Computed values

With r²SCAN, we obtain for BaLiO4V in No. 173 a mean atomic volume of 15.4 A^3/atom.
Calculations on RbAlF4 (rubidium tetrafluoroaluminate) in No. 59 with r²SCAN yield a magnetic moment per atom of 0.00 Bohr magnetons per atom.
Calculations on CdMg2P2 in No. 156 with GGA-PBE yield a D_calc of 3.65 g/cm^3, a signed distance to the hull of all other phases (positive above) of 41 meV atom⁻¹ and a cohesive energy of the solid of 2.59 eV/atom.
Calculations on Na2Ni3O6 in No. 12 (transition: Néel) with r²SCAN+U fit to orders, mean field yield a MFA antiferromagnetic transition temperature T_N by energy-mapping analysis of 33 K.
With r²SCAN+rVV10, we obtain for Ba2NiSb2 in No. 72 (species: BaNiSb2) an energy given off on taking up solid BaNiSb2 of 0.07 eV per formula unit and a BaNiSb2 mass uptake (step 1) of 25.4 %.
With r²SCAN, we obtain for Li5NiO4 in No. 41 a D_calc of 2.79 g/cm^3, a signed distance to the hull of all other phases (positive above) of 57 meV atom⁻¹ and a cohesive energy of the solid of 4.15 eV/atom.
With r²SCAN+U, we obtain for Cs2NiO4Zn in No. 82 (remark: the magnetic order is undecided) a site magnetic moment (max.) of 1.95 Bohr magnetons and a magnetization of 0.00 T.
With the learned potential PET-MAD, at its own relaxed structure and not DFT's, we obtain for CuZnTi2O6 in Pc a volume V after geometry optimisation with a machine-learned force field of 10.20 A^3/atom, a formation energy from a machine learning potential at its own optimized geometries of -2.421 eV/atom and a formation energy with respect to competing phases, with relaxations and energies from the same ML interatomic potential of 72 meV atom⁻¹.
With r²SCAN, we obtain for the (0001) Li3LuNd2S4Se2 surface in No. 164 (remark: 4f levels left out) an E_vac − E_VBM of 4.59 eV.
With PBEsol+DMFT at 600 K with a fixed double counting, paramagnetic, we obtain for Ga2In2MgMn6Sn2 in No. 191 (double counting: fixed, kelvin: 600) a gap in the paramagnetic DMFT spectral function of 0.0 eV, a largest long-lived local moment along one axis in paramagnetic DMFT of 3.1 Bohr magnetons and a largest equal-time local moment along one axis in DMFT of 3.37 Bohr magnetons.
Calculations on Cl2LiNa in No. 115 with r²SCAN0 yield a mean atomic volume of 24.4 A^3/atom.
Calculations on As6Hf4Ru7 in No. 229 with GGA-PBE yield a D_calc of 11.47 g/cm^3, a cohesive energy of the solid of 5.96 eV/atom and a density of states at the Fermi level of 0.52 per eV per atom.
Calculations on F6SrV in No. 225 with r²SCAN+U yield a mean atomic volume of 19.3 A^3/atom.
With HISS, we obtain for CsGeBr3 (cesium germanium bromide) in No. 31 a calculated electronic band gap at the HISS level of 4.52 eV and a calculated difference between the lowest direct and fundamental band gaps (E_dir − Eg) in HISS of 0.06 eV.
Calculations on Ge6Mn6Ti in No. 191 with r²SCAN yield a ΔHf of -0.22 eV/atom.
Calculations on Ba2Sn6Te9 in No. 162 with r²SCAN yield a D_calc of 5.75 g/cm^3, a signed distance to the hull of all other phases (positive above) of 75 meV atom⁻¹, a cohesive energy of the solid of 3.21 eV/atom and a density of states at the Fermi level of 0.82 per eV per atom.